First-principles data

compound	system	theory	remark	result
amorphous Ga-Zn oxide (Ga:Zn = 2:1)	Ga atom (bonded to 4 O; to 5 O without the defect; 2.21 Å from the defect) at an O vacancy holding two H (charge 0; as two H on metals; the missing O was bonded to 3 Ga; nearest metals Ga at 1.6 Å, Ga at 2.2 Å, Ga at 3.1 Å, Zn at 3.2 Å and Ga at 3.3 Å)	LAK on r2SCAN geometries	such values missed their lab check; a learned potential made the glass; the sign means little, as η is near 1	⁷¹Ga quadrupolar coupling constant C_Q 13.7 MHz
Ga2O3 in the amorphous state	Ga atom (bonded to 6 O; 3.98 Å from the defect) at interstitial H (charge -1; as H on metal; nearest metals Ga at 1.6 Å, Ga at 1.7 Å, Ga at 2.5 Å, Ga at 2.6 Å and Ga at 3.2 Å)	r2SCAN meta-GGA	such values missed their lab check; a learned potential made the glass; usually not the lowest form at this charge; the sign means little, as η is near 1	⁷¹Ga quadrupolar coupling constant C_Q -9.8 MHz; EFG asymmetry parameter η 0.97
amorphous In-Ga oxide (In:Ga = 3:1)	Ga atom (bonded to 4 O; 3.98 Å from the defect) at an O vacancy holding one H (charge -1; as H on metal; the missing O was bonded to 2 In and 1 Ga; nearest metals In at 2.0 Å, In at 2.0 Å, In at 3.4 Å, In at 3.4 Å and In at 3.5 Å)	LAK on r2SCAN geometries	such values missed their lab check; a learned potential made the glass; metals trap two of the electrons, and in HSE06 such forms are almost never as stable as charge +1	⁷¹Ga quadrupolar coupling constant C_Q 14.8 MHz
non-crystalline In–Ga–Zn oxide with [In]:[Ga]:[Zn] = 4:1:1	Ga atom (neighbours O at 1.87, 1.90, 1.92 and 2.01 Å; H at 1.78 Å; nearest metal Ga at 3.13 Å; 1.78 Å from the defect) at an O vacancy holding one H (charge -1; as H on metal; the missing O was bonded to 1 In and 2 Ga; nearest metals Zn at 1.7 Å, In at 1.8 Å, In at 2.3 Å, In at 2.4 Å and Ga at 3.5 Å)	r2SCAN meta-GGA	such values missed their lab check; a learned potential made the glass; metals trap two of the electrons, and in HSE06 such forms are almost never as stable as charge +1	⁷¹Ga quadrupolar coupling constant C_Q 9.1 MHz; EFG asymmetry parameter η 0.53